Computed values

compound & system & theory & remark & core-level C 1s binding energy (from the vacuum level of the adsorbate-free surface, calibrated to one measured line) [eV] \\
\hline
α-cristobalite SiO2(101) with 4.9 NH2 per nm² & C atom (in C4H10AlO; bonded to 3 H and C; one of 2 alike) of the adsorbed product of the step N-H* + AlMe2(OiPr) → N-AlMe(OiPr)* + CH4, coverage 0.61 per nm² & HSE06 ΔSCF on r2SCAN+rVV10 geometries & its lab check passed, but had no case like this; one of several forms of this termination; the surface is metastable, as it has a lower form; the product may have lower forms & 288.66 \\